We ran LDA on the (001) surface of InSn (Pmmn) (20.1 Å film) and found that its density of states within about 0.2 eV of the Fermi energy is 0.407 states/eV per atom.